DFT results

Co5PbGe (space group #123) by DFT-r2SCAN (remark: doubtful: the cell isn't fully relaxed) -> lowest optical phonon frequency at Γ (imaginary shown as negative) -91.03 cm⁻¹
In2Al2B3N7 (space group Imm2) by DFT-PBEsol (remark: without LO-TO splitting) -> ω_max(Γ) 1001 cm⁻¹
KBa2O6Cl (space group R-3m) by DFT-PBEsol -> ΔH_f -1.37 eV per atom
Li5CoSeO2 (space group #123) by MACE-MPA-0 (machine-learned potential) -> lowest optical phonon frequency at Γ (imaginary shown as negative) 123.2 cm⁻¹
BaTl2Se2O8 (space group #166) by DFT-PBEsol -> ΔH_f -1.27 eV per atom
Au5Co (space group #65), keeping the Ir5Co lattice by DFT-PBEsol -> magnetic moment per atom 0.21 Bohr magnetons per atom
Co2In (space group #194) by PBEsol+SOC -> magnetic moment per atom 0.85 Bohr magnetons per atom
SnH2F2 (space group #15), under an applied pressure of 4 GPa by DFT-r2SCAN -> calculated band-gap energy 5.24 eV